Calculations on reacted Si2Cl6 (split into Cl5FSi2 (with F from the slab, on Hf) and Cl (on Hf)) on amorphous HfO2 with a surface fluorine density of 6.7 nm⁻² (surface concentration Γ = 0.84 nm⁻²) with r²SCAN on r²SCAN+rVV10 geometries (remark: one small patch, and a learned potential made the glass; the surface is metastable, as it has a lower form; other products may be lower) yield an adsorption-induced vacuum level shift ΔE_vac (relative to the surface without adsorbate) of -0.44 eV. With r²SCAN on r²SCAN+rVV10 geometries, we obtain for intact adsorbed O3 on hydroxylated (001) surface of anatase TiO2 with 4.7 terminal OH groups per nm² (surface concentration Γ = 0.78 nm⁻²) (remark: the real surface's full reconstruction is left out) an adsorption-induced vacuum level shift ΔE_vac (relative to the surface without adsorbate) of -0.21 eV. With r²SCAN on r²SCAN+rVV10 geometries, we obtain for the adsorbed product of the step O-H* + AlMe3 → O-AlMe2* + CH4 on hydroxylated rutile SnO2(110) with 4.7 terminal and 4.7 bridging OH per nm² (surface concentration Γ = 0.78 nm⁻²) (remark: the product may have lower forms) an adsorption-induced vacuum level shift ΔE_vac (relative to the surface without adsorbate) of 0.18 eV. Calculations on intact adsorbed acetylacetone (enol) on clean bixbyite In2O3(111) surface (surface concentration Γ = 0.56 nm⁻²) with r²SCAN on r²SCAN+rVV10 geometries (remark: at best metastable, as a reacted form is lower) yield an adsorption-induced vacuum level shift ΔE_vac (relative to the surface without adsorbate) of -0.20 eV. Calculations on intact adsorbed SiH(NMe2)3 on clean Ge(100)-p(2×2) with buckled dimers (surface concentration Γ = 0.78 nm⁻²) with r²SCAN on r²SCAN+rVV10 geometries yield an adsorption-induced vacuum level shift ΔE_vac (relative to the surface without adsorbate) of -1.73 eV. With r²SCAN on r²SCAN+rVV10 geometries, we obtain for the adsorbed product of the step O-H* + AlMe3 → O-AlMe2* + CH4 on hydroxylated hexagonal La2O3(0001), with 10.0 OH per nm² (coverage 0.83 per nm²) (remark: one of several forms of this termination; the surface is metastable, as it has a lower form; the product may have lower forms) an adsorption-induced vacuum level shift ΔE_vac (relative to the surface without adsorbate) of 0.65 eV. With r²SCAN on r²SCAN+rVV10 geometries, we obtain for reacted Si(nPr)Cl3 (split into C3H7Cl2Si (on Cu and O) and Cl (on Cu)) on clean Cu2O(111) slab (surface concentration Γ = 0.81 nm⁻²) (remark: another termination may be more stable; the surface is metastable, as it has a lower form; includes a rearrangement of the slab; other products may be lower) an adsorption-induced vacuum level shift ΔE_vac (relative to the surface without adsorbate) of -0.49 eV. Calculations on intact adsorbed N2O on hydroxyl-covered monoclinic ZrO2(-111) with a bridging OH density of 4.5 × 10¹⁴ cm⁻² (surface concentration Γ = 0.75 nm⁻²) with r²SCAN on r²SCAN+rVV10 geometries yield an adsorption-induced vacuum level shift ΔE_vac (relative to the surface without adsorbate) of -0.13 eV. With r²SCAN on r²SCAN+rVV10 geometries, we obtain for the adsorbed product of the step O-Sn(OMe)3* + H2O → O-Sn(OH)(OMe)2* + MeOH (earlier: Sn(OMe)4 monomer binds at O-H and loses OMe as MeOH) on a-InGaZnO4 (6.9 OH/nm²) (surface concentration Γ = 0.86 nm⁻²) (remark: one small patch, and a learned potential made the glass; the surface is metastable, as it has a lower form; the product may have lower forms) an adsorption-induced vacuum level shift ΔE_vac (relative to the surface without adsorbate) of 0.16 eV. Calculations on reacted MeOH (split into CH3O (on Al) and H (on O)) on clean a-Al2O3 slab (surface concentration Γ = 0.90 nm⁻²) with r²SCAN on r²SCAN+rVV10 geometries (remark: one small patch, and a learned potential made the glass; other products may be lower) yield an adsorption-induced vacuum level shift ΔE_vac (relative to the surface without adsorbate) of -0.19 eV. Calculations on reacted HCOOH (split into CHO2 (on Y) and H (on O)) on hydroxylated bixbyite Y2O3(111), with 3.1 bridging OH per nm² (coverage 0.52 per nm²) with r²SCAN on r²SCAN+rVV10 geometries (remark: other products may be lower) yield an adsorption-induced vacuum level shift ΔE_vac (relative to the surface without adsorbate) of 0.07 eV. Calculations on the adsorbed product of the step O-SbCl2* + H → O-SbCl* + HCl (earlier: SbCl3 binds at O-H and loses Cl as HCl) on hydroxylated α-cristobalite SiO2(101) (single silanols, 4.9 OH/nm²) (surface concentration Γ = 0.61 nm⁻²) with r²SCAN on r²SCAN+rVV10 geometries (remark: the product may have lower forms) yield an adsorption-induced vacuum level shift ΔE_vac (relative to the surface without adsorbate) of -0.16 eV. With r²SCAN on r²SCAN+rVV10 geometries, we obtain for intact adsorbed AlMe2Cl on (2×1)-reconstructed Si(100) surface with each dimer atom capped by one F (surface concentration Γ = 0.85 nm⁻²) (remark: at best metastable, as a reacted form is lower) an adsorption-induced vacuum level shift ΔE_vac (relative to the surface without adsorbate) of -0.31 eV. Calculations on intact adsorbed acetic acid on bare β-Ga2O3(010) (coverage 0.73 per nm²) with r²SCAN on r²SCAN+rVV10 geometries (remark: the surface is metastable, as it has a lower form; at best metastable, as a reacted form is lower; a bond of the surface opens) yield an adsorption-induced vacuum level shift ΔE_vac (relative to the surface without adsorbate) of -0.10 eV. Calculations on reacted acetylacetone (enol) (split into C5H7O2 (with no bond to the surface) and H (on N)) on β-Si3N4(10-10) surface with 4.5 NH2 and 4.5 NH groups per nm² (surface concentration Γ = 0.76 nm⁻²) with r²SCAN on r²SCAN+rVV10 geometries (remark: other products may be lower) yield an adsorption-induced vacuum level shift ΔE_vac (relative to the surface without adsorbate) of -0.03 eV. Calculations on reacted MoF6 (split into F5MoO (with O from the slab, on Zn) and F (on Zn)) on pristine wurtzite ZnO(10-10) (surface concentration Γ = 0.75 nm⁻²) with r²SCAN on r²SCAN+rVV10 geometries (remark: other products may be lower) yield an adsorption-induced vacuum level shift ΔE_vac (relative to the surface without adsorbate) of 0.64 eV. Calculations on intact adsorbed N2O on bare GaN(10-10) (coverage 1.01 per nm²) with r²SCAN on r²SCAN+rVV10 geometries yield an adsorption-induced vacuum level shift ΔE_vac (relative to the surface without adsorbate) of 0.88 eV. Calculations on reacted SiH2I2 (split into ClH2ISi (with Cl from the slab, with no bond to the surface) and I (on Ge)) on dimerized (100) surface of Si0.5Ge0.5 with (2×1) periodicity and one chlorine atom adsorbed on each dimer atom (surface concentration Γ = 0.82 nm⁻²) with r²SCAN on r²SCAN+rVV10 geometries (remark: one random arrangement of the alloy; other products may be lower) yield an adsorption-induced vacuum level shift ΔE_vac (relative to the surface without adsorbate) of 0.00 eV. With r²SCAN on r²SCAN+rVV10 geometries, we obtain for intact adsorbed HfCp(NMe2)3 on clean MgO(100) slab (surface concentration Γ = 0.71 nm⁻²) an adsorption-induced vacuum level shift ΔE_vac (relative to the surface without adsorbate) of -0.57 eV. Calculations on the adsorbed product of the step H2S → SH* + H* (H2S dissociates at a bond to H) on bare InP(110) (coverage 0.68 per nm²) with r²SCAN on r²SCAN+rVV10 geometries (remark: the product may have lower forms) yield an adsorption-induced vacuum level shift ΔE_vac (relative to the surface without adsorbate) of 0.26 eV.